Ag1 Cl6 U1 (space group C2/m) | r²SCAN+rVV10 | volume: 27 Å^3/atom